Computed values

formula; symmetry; system; functional; remark; result
F-covered monoclinic HfO2(-111), 18.3 F atoms/nm²; -; reaction Hf(CF3COO)* + 3 F* → Hf vacancy + HfF3(CF3COO)(g) at a top Hf atom (originally bonded to already come out onto the surface, 6.3 Å from its site, and has 6 F), rebuilt surface, 1.31 nm² simulation cell; r²SCAN+rVV10; "not checked against measurements; the surface has many rebuilt forms, and lower ones may exist; the surface is metastable, as it has a lower form"; etch product desorption energy 3.18 eV
the reaction CH2C* → CH2* + C* on Si-terminated C54-TiSi2(111); -; -; r²SCAN+rVV10//rev-vdW-DF2; the same calculation in rev-vdW-DF2 missed its lab check; activation energy from the adsorbed reactant 1.29 eV
silicon (100)-(2×1) with a single hydrogen on each dimer atom; -; "etch step (*Ge)2(*SiH)SiF + HF(g) + H2O(g) → (*Ge)2SiF2 + *SiH2 + H2O(g) (HF breaking the Si-Si dimer bond, with H2O as the proton's relay; Ge in place of two of the site's Si neighbours), 1.18 nm² slab cell"; rev-vdW-DF2//r²SCAN+rVV10; r2SCAN+rVV10 missed its lab check on barriers; "intrinsic barrier from the adsorbed state 1.05 eV; TS energy relative to separated reactants 0.31 eV; barrier for the reverse step, starting from the adsorbed products 1.93 eV"
tetragonal titanium monoaluminide; P4/mmm, No. 123; vacancies created by randomly removing Al atoms, c = 11.8/100 per lattice site, or 24% relative to Al sites only; LDA on PBEsol geometries; "the lattice partly rebuilt itself on relaxing; a cell changed shape, which a film might not allow"; N(EF) 0.98 states/(eV atom)
bare W(110) surface; -; CF3COOH adsorbed, cell footprint 1.13 nm², gas pressure set to 10 Pa; transition-state theory on r²SCAN+rVV10; -; base-10 logarithm of the equilibrium fractional coverage of the intact adsorbate at 250 °C, without reactions 0.0
coherently strained V on Cu(100); -; -; rev-vdW-DF2; "the same calculation in r2SCAN+rVV10 missed its lab check on wetting; the program warned about an electronic state"; per-atom atomization energy of the first adsorbed monolayer, to free atoms and the bare substrate 4.78 eV
pristine Ru(0001); -; "C atom (in C8H24N4Ta; bonded to 3 H and N; one of 8 alike) of the adsorbed product of the step Ta(NMe2)5 → Ta(NMe2)4* + NMe2*, surface coverage 0.99 nm⁻²"; RPBE ΔSCF on r²SCAN+rVV10 geometries; "its lab check passed, but had no case like this; the product may have lower forms"; C 1s core-level binding energy (CLBE, Fermi-level reference, aligned to one measured peak) 285.63 eV
B2H6 on fluorinated β-phase Ga2O3(010) with terminal and bridging F densities of 2.9 and 8.7 nm⁻²; -; 0.73 intact molecules per nm²; r²SCAN+rVV10; "not checked against measurements; the surface is metastable, as it has a lower form"; adsorption energy, defined as E(adsorbate/surface) − E(surface) − E(free adsorbate) -0.67 eV
thermal ALD of Ir on Ir(111) from Ir(C2H4)2(acac), then AlH3(N(CH3)3); -; doses: 10 Pa for 2 s then 100 Pa for 10 s, with 5 s purges, acac: acetylacetonate; a mean-field microkinetic model on r²SCAN+rVV10//rev-vdW-DF2 (worse than guessing on published processes); "this model missed its lab check; the model has no sink for the precursor's carbon, so any that stays limits growth; no growth of Ir, with solid IrAl favoured; that may be false, as this functional puts deposition too far uphill; not yet steady"; net areal density of Ir atoms added per cycle at 200 °C 0.00 atoms/nm²
an isolated pair of neutral Ne and Cu atoms; -; lowest electronic state found, relative to the separate atoms; scalar-relativistic MP2; not checked against measurements; "energy relative to the separated atoms at R = 1 Å 44.24 eV; energy relative to the separated atoms at R = 1.1 Å 26.88 eV; energy relative to the separated atoms at R = 1.2 Å 16.71 eV; energy relative to the separated atoms at R = 1.3 Å 10.91 eV; energy relative to the separated atoms at R = 1.5 Å 3.668 eV; energy relative to the separated atoms at R = 1.6 Å 2.442 eV"
normal-density SiO2 continuous random network generated by bond switching; -; one He atom, single-cell bottleneck in a ring containing 7 silicon and 7 oxygen atoms, center-to-nearest-atom distance 2.44 Å in the pristine glass, closest approach 2.47 Å between He and O, evaluated at the transition state; r²SCAN+rVV10; the glass is a bond-switching model; "helium partial charge from Bader analysis -0.01 e; maximum displacement d_max of any glass atom 0.08 Å; distortion energy of the glass matrix 0.01 eV"
defect complex of Ge_In and H near the interface of amorphous HfO2 on amorphous In3GaZn2O8; -; in the amorphous In3GaZn2O8, 3.3 Å away from interface 1; TASK; "one site in one model; one charge is only metastable; the glass itself may hold the carrier; its depth differs with its charge; the same calculation in HSE06 missed its lab check"; +2/+1 trap level above the valence band edge of amorphous In3GaZn2O8 2.33 eV